Q: What does GGA-PBEsol give for Rh_5 on fully CH₃-terminated Si(111) (one CH₃ on each top Si atom) (lowest form found, unreacted with the surface) (remark: the same calculation in r2SCAN+rVV10 missed its lab check; may include a change of the surface itself; an atom lies within the surface; includes the cost of raising sunken adatoms to the surface; rests on an intact structure that is metastable against reacting with the surface)?
A: The energy to detach one atom as an isolated adatom is 0.01 eV.

Q: What does r²SCAN+rVV10 give for nickel cluster containing 5 atoms, supported on copper(100) (lowest form found, unreacted with the surface) (remark: this method missed its lab check; a larger cell may hold a lower, longer shape)?
A: The energy to detach one atom as an isolated adatom is 0.54 eV.

Task: estimate the rev-vdW-DF2 result for Ir_4 on single-layer MoS₂ (lowest form found, unreacted with the surface) (remark: the same calculation in r2SCAN+rVV10 missed its lab check; rests on an intact structure that is metastable against reacting with the surface).
Answer: energy to detach one atom as an isolated adatom 2.12 eV and energy to split into adsorbed clusters of 2 and 2 atoms 2.55 eV

Q: What does r²SCAN+rVV10 give for a 6-atom Ir cluster on TiN(111), with a full layer of O in the places of the next N, and H on one O in three (lowest form found, unreacted with the surface) (remark: this method missed its lab check; a larger cell may hold a lower, longer shape; rests on an intact structure that is metastable against reacting with the surface; the program warned about an electronic state; an idealized termination)?
A: The energy to detach one atom as an isolated adatom is 4.52 eV.